{"compound": "In3GaNP2As", "space_group": "Pm", "method": "GFN1-xTB (tight binding)", "highest zone-centre vibration of the computed cell [cm⁻¹]": 407.3}
{"compound": "Cs4KClI4", "space_group": "Immm", "method": "hybrid DFT (HSE06)", "highest zone-centre vibration of the computed cell [cm⁻¹]": 123.0}
{"compound": "Rb2PdAs2", "space_group": "Cmcm", "method": "DFT (PBEsol)", "highest zone-centre vibration of the computed cell [cm⁻¹]": 282.8}
{"compound": "LaPdAs", "space_group": "Cmcm", "method": "DFT (PBEsol)", "highest zone-centre vibration of the computed cell [cm⁻¹]": 228.7}
{"compound": "BaCaGe4O10", "space_group": "P1", "method": "DFT (r2SCAN)", "highest zone-centre vibration of the computed cell [cm⁻¹]": 847.5}
{"compound": "ScAgAl", "space_group": "Amm2", "method": "MACE-MPA-0 (machine-learned potential)", "highest zone-centre vibration of the computed cell [cm⁻¹]": 293.5}
{"compound": "titanium monoboride", "space_group": "P21/m", "method": "SevenNet-l3i5 (machine-learned potential)", "highest zone-centre vibration of the computed cell [cm⁻¹]": 613.8}
{"compound": "Pt2Pd3Li", "space_group": "P4/mmm", "method": "SevenNet-0 (machine-learned potential)", "highest zone-centre vibration of the computed cell [cm⁻¹]": 438.9}
{"compound": "CaIn2S4", "space_group": "Fd-3m", "method": "DFT (r2SCAN)", "highest zone-centre vibration of the computed cell [cm⁻¹]": 349.9}
{"compound": "TaNbAsP3", "space_group": "P1", "method": "DFT (r2SCAN)", "highest zone-centre vibration of the computed cell [cm⁻¹]": 392.2, "energy of mixing from TaNbAs4 and TaNbP4 in the Cm structure [meV/atom]": 8.152}
{"compound": "HfTaGa", "space_group": "P4/nmm", "method": "PET-OMat-S (machine-learned potential)", "highest zone-centre vibration of the computed cell [cm⁻¹]": 213.5}
{"compound": "CaPdCoP2", "space_group": "F222", "method": "PET-OMat-S (machine-learned potential)", "highest zone-centre vibration of the computed cell [cm⁻¹]": 371.9}
{"compound": "NaHfZrN3", "space_group": "C2/m", "method": "DFT (r2SCAN)", "highest zone-centre vibration of the computed cell [cm⁻¹]": 678.8, "energy of mixing from NaHf2N3 and NaZr2N3 in the P-3m1 structure [meV/atom]": 1.257}
{"compound": "CsKWO2F4", "space_group": "Cm", "method": "DFT (r2SCAN)", "highest zone-centre vibration of the computed cell [cm⁻¹]": 881.3, "energy of mixing from Cs2WO2F4 and K2WO2F4 in the C2/m structure [meV/atom]": 14.51}
{"compound": "PbCdS2", "space_group": "C2/m", "method": "rVV10", "highest zone-centre vibration of the computed cell [cm⁻¹]": 244.2}
{"compound": "Rb2KInI4", "space_group": "P2/m", "method": "DFT (r2SCAN)", "highest zone-centre vibration of the computed cell [cm⁻¹]": 109.0}
{"compound": "Ca2C4N4Se3S", "space_group": "P1", "method": "DFT (r2SCAN)", "highest zone-centre vibration of the computed cell [cm⁻¹]": 2077}
{"compound": "AlGaS2Se", "space_group": "Cm", "method": "SevenNet-0+D3(BJ) (machine-learned potential)", "highest zone-centre vibration of the computed cell [cm⁻¹]": 396.1}
{"compound": "Mg2MoO5", "space_group": "Cmcm", "method": "MACE-MPA-0 (machine-learned potential)", "highest zone-centre vibration of the computed cell [cm⁻¹]": 821.9}
{"compound": "K2Na2SiCN4", "space_group": "Cm", "method": "DFT (PBEsol)", "highest zone-centre vibration of the computed cell [cm⁻¹]": 1954}
{"compound": "Cd3S2Se", "space_group": "C2", "method": "PET-OMat-S+D3(BJ) (machine-learned potential)", "highest zone-centre vibration of the computed cell [cm⁻¹]": 293.6}
{"compound": "Ba3Ca3Sr2Ta4O18", "space_group": "P-6", "method": "MACE-MPA-0 (machine-learned potential)", "highest zone-centre vibration of the computed cell [cm⁻¹]": 793.1}
{"compound": "HfZr2S6", "space_group": "P-31m", "method": "HSE06+D3", "highest zone-centre vibration of the computed cell [cm⁻¹]": 334.6}
{"compound": "tantalum pentoxide", "space_group": "C2/m", "method": "HSE06+D3(BJ)", "highest zone-centre vibration of the computed cell [cm⁻¹]": 946.5}
{"compound": "Ti3GaB", "space_group": "Pm-3m", "method": "DFT (r2SCAN)", "highest zone-centre vibration of the computed cell [cm⁻¹]": 723.0}
{"compound": "cubic BaTiO3", "space_group": "Pm-3m", "method": "N12", "highest zone-centre vibration of the computed cell [cm⁻¹]": 743.5}
{"compound": "Al3GaPNAs2", "space_group": "Amm2", "method": "hybrid DFT (HSE06)", "highest zone-centre vibration of the computed cell [cm⁻¹]": 603.8, "energy of mixing from Al3GaN2As2 and Al3GaP2As2 in the Amm2 structure [meV/atom]": 87.43}
{"compound": "Ca3In6BiSb2", "space_group": "C2/m", "method": "DFT (PBEsol)", "remark": "doubtful: the k-mesh, or the interpolation on it, may be too coarse", "highest zone-centre vibration of the computed cell [cm⁻¹]": 182.6}
{"compound": "CuAu-I-type MnPd", "system": "+1% biaxial strain in (001), no Poisson relaxation", "method": "PET-OMat-S (machine-learned potential)", "remark": "doubtful: it relaxed to a cell whose proportions differ from the given one's by over 8%", "highest zone-centre vibration of the computed cell [cm⁻¹]": 200.1, "energy relative to the unstrained cell [meV/atom]": 2.185, "mean in-plane stress, positive in tension [GPa]": 2.271}
{"compound": "PbGe5", "space_group": "Cm", "method": "MACE-MPA-0 (machine-learned potential)", "highest zone-centre vibration of the computed cell [cm⁻¹]": 248.3}
{"compound": "YTlSe2", "space_group": "R-3m", "method": "DFT (PBEsol)", "highest zone-centre vibration of the computed cell [cm⁻¹]": 197.4}
{"compound": "HgCd3Te4", "space_group": "Pmm2", "method": "DFT (PBEsol)", "highest zone-centre vibration of the computed cell [cm⁻¹]": 153.3}